Compound & Case & Functional & net Hirshfeld charge on the Al atom [e] & Hirshfeld charge on each CH3 ligand [e] & Hirshfeld charge on the N,N'-diisopropylacetamidinato ligand [e] \\
\hline
gaseous AlMe2(iPr-amd) & name: (N,N'-diisopropylacetamidinato)dimethylaluminium & ωB97X-D3(BJ) & 0.47 & -0.23 & 0.00 \\